bare W(110), reaction Hf(OiPr)4 → Hf(OiPr)3* + OiPr* (Hf(OiPr)4 = tetraisopropoxohafnium) at a full inhibitor layer of acetic acid (bound by AcOH → C2H3O2* + ½ H2; 7.4 per nm²), 1.48 nm² cell, gas at 10 Pa; transition-state theory on rev-vdW-DF2//r2SCAN+rVV10 (remark: not checked against measurements; from a constrained structure, not a true saddle; with estimated vibrations); log10 of the rate constant of the reaction from the adsorbed state in s⁻¹ (250 °C) -75.7
amorphous SiO2 film surface with an areal OH density of 4.1/nm², reaction O-[C3H9Si]* + InMe3 → O-InMe2* + [C3H9Si]Me (InMe3 = trimethylindium) at a full inhibitor layer of (dimethylamino)trimethylsilane (bound by SiMe3(NMe2) + H* → SiC3H9* + C2H7N; 2.8 per nm²), less one molecule per cell,, 1.45 nm² slab cell, gas phase at 10 Pa; transition-state theory on rev-vdW-DF2//r2SCAN+rVV10 (remark: not checked against measurements; one patch of a glass that a learned potential made; the slab has a lower form; with estimated vibrations); log10 of the rate constant of the reaction from the adsorbed state in s⁻¹ (250 °C) -8.7
amorphous TiO2 film surface with an areal OH density of 4.1/nm², reaction O-[C4H12NSi]* + MoCl5 → O-MoCl4* + [C4H12NSi]Cl* at a full inhibitor layer of bis(dimethylamino)dimethylsilane (bound by SiMe2(NMe2)2 + H* → SiC4H12N* + C2H7N; 2.0 per nm²), less one molecule per cell,, 1.46 nm² slab cell, gas phase at 10 Pa; transition-state theory on optB88-vdW//r2SCAN+rVV10 (remark: not checked against measurements; an unconfirmed saddle; one patch of a glass that a learned potential made; with estimated vibrations); log10 of the rate constant of the reaction from the adsorbed state in s⁻¹ (400 °C) 0.5
bare Ru(0001), reaction [C4H9N]H* + HfCp(NMe2)3 → [C4H9N]Hf(C5H5)(NMe2)2* + HNMe2 (HfCp(NMe2)3 = (cyclopentadienyl)tris(dimethylamido)hafnium) at a full inhibitor layer of butylamine (bound by BuNH2 → C4H10N* + ½ H2; 2.5 per nm²), 1.57 nm² cell, gas at 10 Pa; transition-state theory on optB88-vdW//r2SCAN+rVV10 (remark: not checked against measurements; an unconfirmed saddle; with estimated vibrations); log10 of the rate constant of the reaction from the adsorbed state in s⁻¹ (250 °C) -3.6
amorphous Al2O3 with 7.2 OH per nm², reaction [C4H12NSi]* + Mo(C6H6)2 → [C4H12NSi]Mo(C6H6)* + C6H6 at a full inhibitor layer of bis(dimethylamino)dimethylsilane (bound by SiMe2(NMe2)2 + H* → SiC4H12N* + C2H7N; 1.8 per nm²), less one molecule per cell,, 1.11 nm² cell, gas at 10 Pa; transition-state theory on optB88-vdW//r2SCAN+rVV10 (remark: not checked against measurements; an unconfirmed saddle; one patch of a glass that a learned potential made; the slab has a lower form; with estimated vibrations); log10 of the rate constant of the reaction from the adsorbed state in s⁻¹ (250 °C) -14.3
amorphous Si3N4 with 4.3 NH2 and 4.3 NH per nm², reaction N-H* + HfCp(NMe2)3 → N-Hf(C5H5)(NMe2)2* + HNMe2 (HfCp(NMe2)3 = (cyclopentadienyl)tris(dimethylamido)hafnium) at a full inhibitor layer of butylamine (bound by BuNH2 → C4H11N*; 1.7 per nm²), 1.16 nm² cell, gas at 10 Pa; transition-state theory on ωB97M-V//r2SCAN+rVV10 (remark: not checked against measurements; an unconfirmed saddle; its edge-sharing tetrahedra may be unusually reactive; one patch of a glass that a learned potential made; the slab has a lower form; with estimated vibrations); log10 of the rate constant of the reaction from the adsorbed state in s⁻¹ (250 °C) -0.1
bare TiN(100) slab, reaction RuCp2 → C10H9Ru* + H* (by C-H scission, with the H going to the surface's N; RuCp2 = bis(cyclopentadienyl)ruthenium) at a full inhibitor layer of aniline (bound by aniline → C6H6N* + ½ H2; 4.5 per nm²), less one molecule per cell,, 1.78 nm² slab cell, gas phase at 10 Pa; transition-state theory on optB88-vdW//r2SCAN+rVV10 (remark: not checked against measurements; with estimated vibrations); log10 of the rate constant of the reaction from the adsorbed state in s⁻¹ (250 °C) -10.7
amorphous HfO2 with 6.7 OH per nm², reaction O-H* + HfCp2Cl2 → O-Hf(C5H5)Cl2* + CpH (HfCp2Cl2 = dichlorobis(cyclopentadienyl)hafnium) at a full inhibitor layer of (dimethylamino)trimethylsilane (bound by SiMe3(NMe2) + H* → SiC3H9* + C2H7N; 2.5 per nm²), less one molecule per cell,, 1.19 nm² cell, gas at 10 Pa; transition-state theory on optB88-vdW//r2SCAN+rVV10 (remark: not checked against measurements; from a constrained structure, not a true saddle; one patch of a glass that a learned potential made; with estimated vibrations); log10 of the rate constant of the reaction from the adsorbed state in s⁻¹ (250 °C) -11.9
pristine Mo(110), reaction GaMe3 → C3H8Ga* + H* (by C-H scission; GaMe3 = trimethylgallium) at a full inhibitor layer of aniline (bound by aniline → C6H6N* + ½ H2; 2.6 per nm²), 1.54 nm² slab cell, gas phase at 10 Pa; transition-state theory on optB88-vdW//r2SCAN+rVV10 (remark: not checked against measurements; the inhibitors move aside, over an unknown barrier; with estimated vibrations); log10 of the rate constant of the reaction from the adsorbed state in s⁻¹ (250 °C) -5.6
pristine Pt(111), reaction Ru(tmm)(CO)3 → Ru(tmm)(CO)2* + CO* (Ru(tmm)(CO)3 = tricarbonyl(trimethylenemethane)ruthenium) at a full inhibitor layer of ethanol (bound by EtOH → C2H5O* + ½ H2; 4.2 per nm²), 1.67 nm² slab cell, gas phase at 10 Pa; transition-state theory on optB88-vdW//r2SCAN+rVV10 (remark: not checked against measurements; from a constrained structure, not a true saddle; the reference layer relaxed to a lower form; the top may be a constrained point on the way into the layer; with estimated vibrations); log10 of the rate constant of the reaction from the adsorbed state in s⁻¹ (250 °C) -12.4
Cu2O(100) with 5.6 bridging OH per nm² (a model of copper's native oxide), reaction [C4H9S]* + Ru(tmm)(CO)3 → [C4H9S]Ru(tmm)(CO)2* + CO (Ru(tmm)(CO)3 = tricarbonyl(trimethylenemethane)ruthenium) at a full inhibitor layer of butanethiol (bound by BuSH + OH* → C4H9S* + H2O; 5.6 per nm²), less one molecule per cell,, 1.43 nm² cell, gas at 10 Pa; transition-state theory on rev-vdW-DF2//r2SCAN+rVV10 (remark: not checked against measurements; from a constrained structure, not a true saddle; with estimated vibrations); log10 of the rate constant of the reaction from the adsorbed state in s⁻¹ (250 °C) -29.5
amorphous WO3 with 4.1 OH/nm² (model of the native oxide on W), reaction O-[C3H9Si]* + Ru(EtCp)2 → O-Ru(EtCp)* + [C3H9Si]EtCp (Ru(EtCp)2 = bis(ethylcyclopentadienyl)ruthenium) at a full inhibitor layer of (dimethylamino)trimethylsilane (bound by SiMe3(NMe2) + H* → SiC3H9* + C2H7N; 2.7 per nm²), 1.46 nm² slab cell, gas phase at 10 Pa; transition-state theory on optB88-vdW//r2SCAN+rVV10 (remark: not checked against measurements; from a constrained structure, not a true saddle; one patch of a glass that a learned potential made; with estimated vibrations); log10 of the rate constant of the reaction from the adsorbed state in s⁻¹ (250 °C) -34.5
pristine Cu(111), reaction CoCp2 → Co(C5H5)* + C5H5* (CoCp2 = bis(cyclopentadienyl)cobalt), 0.88 nm² slab cell, gas phase at 10 Pa; transition-state theory on optB88-vdW//r2SCAN+rVV10 (remark: r2SCAN+rVV10 missed its lab check on sticking probabilities; a higher saddle may lie on the way; an unconfirmed saddle; with estimated vibrations); log10 of the rate constant of the reaction from the adsorbed state in s⁻¹ (250 °C) -2.8
amorphous Ta2O5 with 4.7 OH per nm², reaction [C5H7O2]* + Ru(tmm)(CO)3 → [C5H7O2]Ru(tmm)(CO)2* + CO (Ru(tmm)(CO)3 = tricarbonyl(trimethylenemethane)ruthenium) at a full inhibitor layer of acetylacetone (enol) (bound by Hacac + OH* → C5H7O2* + H2O; 3.1 per nm²), 1.27 nm² cell, gas at 10 Pa; transition-state theory on rev-vdW-DF2//r2SCAN+rVV10 (remark: not checked against measurements; an unconfirmed saddle; one patch of a glass that a learned potential made; the slab has a lower form; with estimated vibrations); log10 of the rate constant of the reaction from the adsorbed state in s⁻¹ (250 °C) -7.9
Si(100)-(2×1):H with one H per dimer atom, reaction HfI4 → HfI3* + I* (opening one of the surface's Si-Si bonds), 1.18 nm² slab cell, gas phase at 10 Pa; transition-state theory on rev-vdW-DF2//r2SCAN+rVV10 (remark: this method missed its lab check on sticking probabilities; a lower path may exist; with estimated vibrations); log10 of the rate constant of the reaction from the adsorbed state in s⁻¹ (250 °C) -9.2